{"compound": "amorphous SiO2 with 4.1 OH per nm²", "system": "C atom (bonded to 3 H and N; one of 6 alike) of intact adsorbed Al(NMe2)3, coverage 0.69 per nm²", "method": "HSE06 ΔSCF on r²SCAN+rVV10 geometries", "remark": "not checked against measurements; one small patch, and a learned potential made the glass; the surface is metastable, as it has a lower form; at best metastable, as a reacted form is lower", "C 1s core-level shift vs. C bonded to 3 H and N in gaseous tris(dimethylamido)aluminum [eV]": -0.04}